When the point defect Cd_i^{0} in Cd3MgS2Se2 (No. 35) (32-atom supercell, elemental reference states) is calculated with MACE-MPA-0+D3(BJ) (machine-learned potential), the defect formation energy is 2.1 eV.

When the point defect Y_Sn in Pb2SnTiO6 (No. 99) (1 of 4 replaced) is calculated with PBEsol, the computed widest gap near the Fermi level is 2.313 eV and the computed gap between filled and empty levels is 0.000 eV.

We ran PBEsol on β-tin nitride (remark: without LO-TO splitting) and found that its top optical phonon is 764 cm⁻¹.

When hexagonal lanthanum oxysulfide (10-11) (film thickness 6.2 Å) is calculated with PBEsol, the ionization potential is 4.9 eV.